compound	space group	system	functional	remark	result
gaseous Co(CO)2(NO)(NCMe)	-	name: (acetonitrile)dicarbonyl(nitrosyl)cobalt	G0W0@ωB97X-D3(BJ)//ωB97X-D3(BJ)	not checked against measurements; spin-contaminated	binding energy of occupied level 25 (counted from the highest, with levels of like energy grouped) 25.8 eV; binding energy of occupied level 26 (counted from the highest, with levels of like energy grouped) 29.8 eV; binding energy of occupied level 27 (counted from the highest, with levels of like energy grouped) 33.8 eV; binding energy of occupied level 28 (counted from the highest, with levels of like energy grouped) 34.6 eV
Al1 Mo3	No. 223	Re solute, rich limits set by the pure elements or spontaneous vacancies, ignoring other compounds	RPBE on r2SCAN geometries	the same calculation in r2SCAN missed its lab check; this route is in doubt	equilibrium activation energy of diffusion by Mo vacancies, from its most stable site (Mo-rich) 6.19 eV; equilibrium activation energy of diffusion by Mo vacancies, from its most stable site (Al-rich) 5.89 eV
the reaction ScCp3* → ScCp2* + (Cp)* on Al/Sc-terminated Al3Sc(111) precovered with 6.9 CH3 per nm²	-	2.03 nm² cell	optB88-vdW//rev-vdW-DF2	the same calculation in rev-vdW-DF2 missed its lab check on clean surfaces' barriers; the surface itself rearranges; the layer rearranges into a higher form than its reference, and a lower one may exist; any barrier to entering the layer is left out; only an estimate, as no saddle converged	energy of the transition state relative to the gas-phase reactant -0.14 eV
layer of atomic O on the Al-terminated γ-TiAl(110) surface	-	indices of the four-atom cell, 10.2 O atoms/nm²	r2SCAN+rVV10 on rescaled rev-vdW-DF2 geometries	the same calculation in rev-vdW-DF2 missed its lab check on pure metals; the slab may have a lower magnetic state	mean adsorption energy per O atom (O taken from gaseous H2O minus H2, negative if exothermic) -2.18 eV
Co(0001) surface, no adsorbates or surface termination groups	-	reaction AlCl3 → AlCl2* + Cl* (dissociative adsorption), 0.84 nm² cell	RPBE//r2SCAN+rVV10	not checked against measurements	adsorption energy before reaction (negative if bound) -0.58 eV; reaction energy (from the separated reactants to the product, at the best site found) -0.65 eV
I loss from SiH$_2$I$_2$* to form SiH$_2$I* and I* on the Si-terminated (111) facet of C54-type TiSi$_2$ already bearing 10.3 Cl adatoms per nm²	-	1.36 nm² cell	optB88-vdW//rev-vdW-DF2	the same calculation in rev-vdW-DF2 missed its lab check on clean surfaces' barriers; the layer has a lower arrangement that the search missed; the barrier may be too high, as the path starts above the reactants' lowest state; the surface itself rearranges; counts from the reactant's rearranged layer; the top may be too high, as its layer is in a higher form than the reactant's; may include a further rebuilding of the surface; the clean surface was searched harder than the layer; no saddle was found on the path; it binds differently on the clean surface	energy of the proposed path's top less that on the clean surface, both relative to the gas 1.88 eV
HF-modified H-Si(111) (originally one H on each top Si, 1.7 HF/nm² added)	-	recoil ejection of H from the surface, kick along the outward normal to the H atom, which has 1 H-Si bond to the surface and is outermost, 1.15 nm² cell at 0 K	r2SCAN molecular dynamics	this method missed its lab check on differences between elements' cohesive energies; from the kinematics of one elastic head-on hit from behind, so not a sputtering threshold	minimum He ion energy to give the threshold recoil 6.78 eV; minimum Ne ion energy to give the threshold recoil 24.0 eV; minimum Ar ion energy to give the threshold recoil 45.4 eV; minimum Kr ion energy to give the threshold recoil 92.8 eV; minimum Xe ion energy to give the threshold recoil 144 eV; minimum electron energy to give the threshold recoil 2.00 keV
a shorted capacitor of wurtzite ZnO (0001) between C-ended TiC(111) electrodes	-	8 cation planes thick, rock-salt TiC strained to fit the film, abrupt single-domain model, planes counted from the interface that the polarization points away from	r2SCAN+rVV10	not checked against measurements; the electrode is strained by up to 5.7%; an electrode reconstructed	out-of-plane polar cation-anion offset in cation plane 1 0.72 Å; out-of-plane polar cation-anion offset in cation plane 2 0.69 Å; out-of-plane polar cation-anion offset in cation plane 3 0.66 Å; out-of-plane polar cation-anion offset in cation plane 4 0.64 Å; out-of-plane polar cation-anion offset in cation plane 5 0.63 Å; out-of-plane polar cation-anion offset in cation plane 6 0.63 Å
Mg1 O1	No. 225	B substituting for Mg adjacent to B substituting for Mg, charge +2, Ci symmetry, local vibrational mode: the 3rd highest of 8, shared by the defect's B and B	HSE06 at r2SCAN's lattice	its lab check passed, but had no case like this	harmonic wavenumber 1152 cm-1
O-deficient site (V_O) with added N close to the a-Al$_2$O$_3$/a-InGaZnO$_4$ interface	-	1.5 Å into the amorphous InGaZnO4 from interface 1	HSE06 hybrid DFT	one site in one model; the defect moves or rebonds away from this site; this method missed its lab check	isotropic N-14 hyperfine coupling of the atom with the most spin (charge state +4) 46.3 MHz
the Σ59 (553)[1-10] symmetric tilt grain boundary in rock-salt HfN	-	-	PBEsol with spin–orbit coupling + Landauer transport	the same calculation in r2SCAN missed its lab check on pure metals' clean boundaries; a lower structure may exist; may depend on the cell's size	specific resistance 3.16 fΩ m²; mean electron reflection probability 78.5 %; Landauer conductance per area 0.2485 ×10¹⁵ S/m²
gas-phase ion-pair formation e⁻ + TiCp(NH2)2 → Ti(NH2)2⁺ + Cp⁻ + e⁻	-	-	CCSD(T)//ωB97X-D3(BJ)	not checked against measurements	thermochemical threshold energy at 0 K 9.08 eV
reaction SiH$_2$I$_2$* → SiH$_2$I* + I* on Si-terminated Mo$_3$Si(110) precovered with 5.9 I per nm²	-	1.35 nm² cell	optB88-vdW//rev-vdW-DF2	the same calculation in rev-vdW-DF2 missed its lab check on clean surfaces' barriers; only an estimate, as no saddle converged	activation barrier from the adsorbed reactant 1.78 eV; reverse activation barrier from the separately adsorbed products 0.41 eV
Mo1 P1	No. 187	one O atom captured by the P monovacancy, O next to 3 Mo	r2SCAN meta-GGA	rough, from a coarse k-mesh	relaxation volume -2.6 Å³
amorphous phase of GeSe	-	reaction Ge-Se + HCl → Ge-Cl + H-Se of one molecule with one Ge-Se bond, at one 2.4 Å bond picked as typical, with the attacked Ge bonded to 4 Se, and the leaving Se to 2 Ge at an angle of 98° to the bond	r2SCAN+rVV10	barely checked against measurements; a learned potential made the glass; probably about 0.2 eV too low, to judge by coupled cluster on molecules; the highest of 2 saddles; a higher saddle may lie on the way	transition-state energy (relative to the free gas and the empty glass) 0.90 eV; activation barrier (from the molecule's lowest state beside the bond) 0.78 eV
Co(CO)$_3$(NO)* → Co(CO)$_3$* + NO* on N(CH$_3$)$_2$-precovered (2.6 nm⁻²) Co/Si-terminated CoSi(100)	-	1.17 nm² cell	r2SCAN+rVV10//rev-vdW-DF2	the same calculation in rev-vdW-DF2 missed its lab check on clean surfaces' barriers; a pose with a barely broken bond is lower; an adsorbed state may be short-lived; it may split as it lands; the layer rearranges into a higher form than its reference, and a lower one may exist; no saddle, as the path falls straight to the products; the slab's lower magnetic state isn't used	energy of the proposed path's top above the adsorbed reactant 0.02 eV
alpha-quartz GeO$_2$	No. 152	Mg substituting for Ge, net spin 1 μB at charge +1 and 0 μB at charge 0	DD-r2SCAN	it has rearranged away from the named sites; the same atoms are lower as another defect	mass-weighted displacement ΔQ between the charge states (+1/0) 2.87 amu^½ Å; largest displacement of an atom between the charge states (+1/0) 0.29 Å
ZrO$_2$(001) (monoclinic, hydroxylated, bridging OH at 7.5 nm⁻²)	-	C atom (in C6H16HfN2; bonded to 3 H and C; C-C 1.52 Å) of the adsorbed product of the step O-H* + O-Hf(NEtMe)3* → (O)2Hf(NEtMe)2* + HNEtMe (earlier: Hf(NEtMe)4 binds at O-H and loses NEtMe as HNEtMe), coverage 0.93 per nm²	HSE06 ΔSCF on r2SCAN+rVV10 geometries	its lab check passed, but had no case like this; the product may have lower forms	core-level C 1s binding energy (from the vacuum level of the adsorbate-free surface, calibrated to one measured line) 290.17 eV
wurtzite ZnO	-	interstitial Pd atom, in the lowest form on its migration path	HSE06 hybrid DFT	a rival form or path lies close; not checked against measurements	relaxation volume (charge +1, Fermi level at the valence band top) 19.2 Å³; relaxation volume (charge +1, Fermi level at the conduction band bottom) 21.8 Å³
SiMe3(NMe2) adsorbed on AlN(0001), with OH on three in four of the top Al atoms and H2O on the rest	-	coverage 1.00 per nm², intact	r2SCAN+rVV10	the slab has an unscreened polarization field; the surface is metastable, as it has a lower form	shortest hydrogen bond (O-H···N, from the surface's H to the acceptor) 2.02 Å; largest change in Si-N bond length on adsorption 0.031 Å; largest change in C-N bond length on adsorption 0.015 Å
ordered GeSe$_{0.75}$S$_{0.25}$	No. 2	interstitial Au atom, an ordered alloy	r2SCAN+rVV10 with HSE06 band edges	a lower state may be missing; a further charge may be stable	highest stable charge 1 e; lowest stable charge 0.00 e
a-SiO$_2$ with 2.1 OSiMe3/nm² and 2.1 OH/nm²	-	surface O atom (bonded to Si, and to Hf of the adsorbate; 3.2 Å below the adsorbate-free surface's top heavy atom) beside reacted Hf(OMe)4 (turned into C4H13HfO4 (with H from the slab, on O)), coverage 0.69 per nm²	r2SCAN ΔSCF on r2SCAN+rVV10 geometries	its lab check passed, but had no case like this; one small patch, and a learned potential made the glass; the surface is metastable, as it has a lower form; other products may be lower	core-level O 1s binding energy (from the vacuum level of the adsorbate-free surface, calibrated to one measured line) 535.42 eV; core-level O 1s binding-energy shift (relative to the substrate's own line) -2.16 eV; initial-state part of the O 1s shift (relative to the substrate's own line) -1.65 eV; final-state (screening) part of the O 1s shift (relative to the substrate's own line) -0.51 eV
ordered Mg$_{0.5}$Zn$_{0.5}$Se	No. 115	Mn substituting for Zn, an ordered alloy, in the growth that favours it most, with chemical potentials relative to the elements of -1.79 eV for Mn and -1.46 eV for Zn	r2SCAN+rVV10 with HSE06 band edges	not checked against measurements	formation energy with Fermi level at valence band top (charge 0) 0.05 eV; formation energy with Fermi level in mid gap 0.05 eV
bare (111)-oriented Cu	-	band of the C-H stretch of CH bonded to two C (one mode per cell) at the reacting site after the step RuCp2 → Ru(C5H5)* + C5H5*, 0.9 nm² cell	r2SCAN+rVV10	not checked against measurements; the product may have lower forms	infrared intensity (per cell, field normal to the surface) 0.0 km/mol
α-Al$_2$O$_3$	-	Ga substituting for Al adjacent to a vacancy on the Al sublattice, charge -2, spin 1/2, about C1 symmetry, nucleus: O with 3 Al at 1.77 to 1.85 Å, 2.71 Å from the atom with the most spin	PBEsol on HSE06 geometries	-	isotropic ¹⁷O hyperfine coupling a -3.08 MHz; axial ¹⁷O hyperfine coupling b (A∥ = a + 2b) -5.99 MHz; quadrupole coupling eQVzz/h of ¹⁷O 3.65 MHz; net spin on the atom (in its Voronoi cell) 0.036 electrons
B-Nb2O5	C2/c	Au on Nb's site	r2SCAN meta-GGA	-	distance from the Au atom to its nearest neighbour, O (charge -3) 2.06 Å; displacement of the Au atom from the lattice site (charge -3) 0.11 Å; distance from the Au atom to its nearest neighbour, O (charge -4) 1.96 Å; displacement of the Au atom from the lattice site (charge -4) 0.94 Å
amorphous In-Ga oxide (In:Ga = 1:1)	-	O atom (bonded to 2 In and 1 Ga at 1.83 to 2.21 Å), defect-free, quenched sample 8	r2SCAN with semicore states	such values missed their lab check; a learned potential made the glass	quadrupole coupling C_Q of ¹⁷O 4.48 MHz
Ru1 Ti1	No. 221	vacancy-assisted Mn migration, on Ru's site, paired with a vacancy of Ru	PBEsol on r2SCAN geometries	not checked against measurements; an upper bound; activation energies built on it missed their lab check	migration barrier (in all three dimensions) 4.16 eV; top of the highest hop in which the guest moves (above the lowest guest-vacancy pair) 3.56 eV
adsorbate-free W (110) facet	-	surface W atom (bonded to 10 W, and to Sn of the adsorbate; level with the adsorbate-free surface's top heavy atom) beside intact adsorbed Sn(NMe2)4, coverage 0.88 per nm²	r2SCAN ΔSCF on r2SCAN+rVV10 geometries	its lab check passed, but had no case like this; at best metastable, as a reacted form is lower	core-level W 4f7/2 binding energy (from the Fermi level, calibrated to one measured line) 31.11 eV; core-level W 4f7/2 binding-energy shift (relative to the substrate's own line) -0.28 eV; initial-state part of the W 4f7/2 shift (relative to the substrate's own line) -0.11 eV; final-state (screening) part of the W 4f7/2 shift (relative to the substrate's own line) -0.17 eV
adsorbate-free cubic-phase TaN(100) with structural distortion	-	F atom (bonded to Ta of the surface) of reacted CH3F (split into CH3 (on Ta) and F (on Ta)), coverage 0.65 per nm²	r2SCAN+rVV10	the thin slab distorts; the surface is metastable, as it has a lower form; other products may be lower	bond length F-Ta (to the surface) 1.91 Å; height above the adsorbate-free surface's top heavy atom 1.4 Å
zinc-blende GaP	F-43m	Ti on Ga's site, charge 0, spin 1/2, about D2 symmetry, nucleus: P with 4 Ga at 2.35 to 2.36 Å, 5.97 Å from the atom with the most spin, mean of 4 alike	r2SCAN on HSE06 geometries	-	net spin on the atom (in its Voronoi cell) 0.002 electrons
wurtzite GaN with 8.33% Sr and 8.33% Zr on the cation sublattice	-	stress-free, one quasi-random Ga40Sr4Zr4N48 cell	DFT-LDA	not checked against measurements	static permittivity perpendicular to c (at fixed strain) 11.32; static permittivity along c (at fixed strain) 13.23